Computed values

Crystal & System & Theory & Remark & Common logarithm of the forward reaction rate coefficient (per second, from the adsorbed state) at 250 °C \\
\hline
amorphous SiO2 with 4.1 OH per nm² & reaction O-H* + RuCp2 → O-Ru(C5H5)* + CpH (RuCp2 = bis(cyclopentadienyl)ruthenium) at a full inhibitor layer of butylphosphonic acid (bound by BuPO3H2 + OH* → PC4H10O3* + H2O; 3.4 per nm²), 1.45 nm² cell, gas at 10 Pa & transition-state theory on optB88-vdW//r2SCAN+rVV10 & not checked against measurements; a structure isn't fully relaxed; from a constrained structure, not a true saddle; one patch of a glass that a learned potential made; the slab has a lower form; with estimated vibrations & -52.6 \\
a-Si3N4 slab terminated by NH2 (4.3 nm⁻²) and NH (4.3 nm⁻²) & reaction [C2H3O2]* + Ru(EtCp)(dmpd) → dmpd* + [C2H3O2]Ru(EtCp) (Ru(EtCp)(dmpd) = (2,4-dimethylpentadienyl)(ethylcyclopentadienyl)ruthenium) at a full inhibitor layer of acetic acid (bound by AcOH + NH2* → C2H3O2* + NH3; 4.3 per nm²), 1.16 nm² cell, gas at 10 Pa & transition-state theory on ωB97M-V//r2SCAN+rVV10 & not checked against measurements; from a constrained structure, not a true saddle; its edge-sharing tetrahedra may be unusually reactive; one patch of a glass that a learned potential made; the slab has a lower form; with estimated vibrations & -38.7 \\
a-HfO2 (6.7 OH/nm²) & reaction BuSH → SBu* + H* (by S-H scission; BuSH = butanethiol), 1.19 nm² cell, gas at 10 Pa & transition-state theory on HSE06-D3(BJ)//r2SCAN+rVV10 & r2SCAN+rVV10 missed its lab check on sticking probabilities; one patch of a glass that a learned potential made; with estimated vibrations & 10.4 \\
a-Al2O3 (7.2 OH/nm²) & reaction Mo(CO)6 → Mo(CO)5* + CO at a full inhibitor layer of benzenethiol (bound by PhSH + OH* → C6H5S* + H2O; 2.7 per nm²), 1.11 nm² cell, gas at 10 Pa & transition-state theory on ωB97M-V//r2SCAN+rVV10 & not checked against measurements; an unconfirmed saddle; one patch of a glass that a learned potential made; the slab has a lower form; with estimated vibrations & -13.1 \\